Simulation summary

compound  theory  distance to the nearest Pt atom (at its lowest site) [Å]  height above the clean surface's outermost atom (at its lowest site) [Å]  Bader charge (at its lowest site) [e]  magnitude of its Hirshfeld spin moment (at its lowest site) [μB]  energy in the hcp hollow less that in the fcc hollow [eV]
adsorbed Co monomer on compressively strained Pt(111) (1.5%, biaxial)  r2SCAN+rVV10  2.42  1.88  0.66  2.45  0.002